Simulation summary

crystal, space group, method, remark, enthalpy of mixing ΔH_mix from the R3 end members KInCl3 and CsInCl3 [meV atom⁻¹]
CsKIn2Cl6, R3, DFT-HSE06, doubtful: it includes the strain energy of another functional's geometry, 5.761